Simulation summary

With DFT-HSE06, we obtain for a lithium substitutional on hafnium (Li_Hf) in monoclinic HfO2 (P2_1/c) (overall spin moment 1 μB when the defect charge is -2, 0 μB when it is -3) (remark: one charge is never the lowest (negative U); from an extrapolated curve; such values missed their lab check) a structural relaxation energy of the q = -2 state from the atomic positions of the q = -3 state of 1.21 eV and an electron–phonon coupling strength (Huang–Rhys factor) in charge state -2, from the geometry of charge state -3 of 34.